Computed values

Mg2Au2Ag (P4/mbm) by SevenNet-0 (machine-learned potential) (remark: without LO-TO splitting) → highest optical phonon frequency at Γ 237 cm-1
CoAg2Al2 (R3m) by EAM (force field) (remark: without LO-TO splitting) → highest optical phonon frequency at Γ 277 cm-1
In2AlF6 (C2/m) by DFT (PBEsol) (remark: without LO-TO splitting) → highest optical phonon frequency at Γ 587 cm-1
InAl4AsSb4 (R3m) by SevenNet-l3i5 (machine-learned potential) (remark: without LO-TO splitting) → highest optical phonon frequency at Γ 311 cm-1
Ca2Ga3Al (Cm) by PET-OMAD-S (machine-learned potential) (remark: without LO-TO splitting) → highest optical phonon frequency at Γ 287 cm-1
Fe4Pt5Ni4 (I4/m) by DFT (PBEsol) (remark: without LO-TO splitting) → highest optical phonon frequency at Γ 266 cm-1
SrAu2ZnSn (I-4m2) by PET-OMAD-S (machine-learned potential) (remark: without LO-TO splitting) → highest optical phonon frequency at Γ 158 cm-1
Ca4AuSnN2 (Amm2) by PET-MAD-S 1.6 (machine-learned potential) (remark: without LO-TO splitting) → highest optical phonon frequency at Γ 469 cm-1
Hf2Ni4ZnAl (P-3m1) by DFT (PBEsol) (remark: without LO-TO splitting) → highest optical phonon frequency at Γ 365 cm-1
PtAg2Cu3 (R3m) by DFT (PBEsol) (remark: without LO-TO splitting) → highest optical phonon frequency at Γ 248 cm-1
K2NaI3 (Immm) by PET-OMat-S (machine-learned potential) (remark: without LO-TO splitting) → highest optical phonon frequency at Γ 116 cm-1
CrRh2 (P63/mmc) by PET-OMat-S (machine-learned potential) (remark: without LO-TO splitting) → highest optical phonon frequency at Γ 318 cm-1
PtNi2Sn4 (R-3m) by PET-OMat-S (machine-learned potential) (remark: without LO-TO splitting) → highest optical phonon frequency at Γ 195 cm-1
KLi2AsBr6 (R-3) by DFT (PBEsol) (remark: without LO-TO splitting) → highest optical phonon frequency at Γ 300 cm-1
Zr2Ni2GaSb (I-42d) by MACE-MPA-0 (machine-learned potential) (remark: without LO-TO splitting) → highest optical phonon frequency at Γ 243 cm-1
CaPb2Te3 (Immm) by DFT (PBEsol) (remark: without LO-TO splitting) → highest optical phonon frequency at Γ 165 cm-1